Computed values

Be₂SeS [R3m, No. 160] / r²SCAN / magnetic moment 0.00 μB/atom
Mg₂BaSb₂ [P3̄m1, No. 164] / HSE / calculated least direct gap 2.11 eV
InNi₄Sb₁₂ [Im3̄, No. 204] / r²SCAN / density 7.58 g/cm³ / energy above competing phases 63 meV/atom / cohesive energy 3.12 eV/atom / states at Fermi level 0.54 per eV per atom
Rb2Te5 [C2/m] / r2SCAN+rVV10 / shear modulus 9 GPa / Young's modulus 24 GPa
Ga₁₆Os₇Zr₆ [I4mm, No. 107] / r²SCAN / density 10.51 g/cm³ / energy above competing phases 104 meV/atom / cohesive energy 5.07 eV/atom / states at Fermi level 0.41 per eV per atom
B20 RuGe / GGA-PBEsol / volume 14.1 Å³/atom
Zn₄Se₃S [P4̄3m, No. 215] / HSE / calculated least direct gap 2.51 eV / calculated band gap with spin-orbit coupling 2.39 eV / density 4.93 g/cm³ / energy above competing phases 8 meV/atom
spiroffite-type Co₂Te₃O₈ / HSE / calculated band gap 4.25 eV
Al₆WGe [P312, No. 149] / r²SCAN / formation energy -0.01 eV/atom
2H-SnS2 [P-3m1], (0001) surface / r2SCAN+rVV10 / ionization potential 7.08 eV [expt.: SnS2 (P-3m1): ionisation energy 6.44 eV (single crystal, 300 K, slight surface contamination, possible band bending, XPS)]
Zn₃Te₂S [Cc, No. 9] / HSE / calculated band gap 2.34 eV
GaNa₂H₅ [I4₁/amd, No. 141] / r²SCAN / density 1.72 g/cm³ / energy above competing phases 29 meV/atom / cohesive energy 2.25 eV/atom
GeI₃ [Pnma, No. 62] / r2SCAN+rVV10 / density 4.40 g/cm³ / energy above competing phases 2 meV/atom / cohesive energy 2.38 eV/atom
La3Ni4As4 [Immm] / r2SCAN+rVV10 / bulk modulus 110 GPa
cubic perovskite NbBaO₃, (100) facet / r²SCAN / work function 1.83 eV
Y5ScN6 [C2/m] / r²SCAN / bulk modulus 174 GPa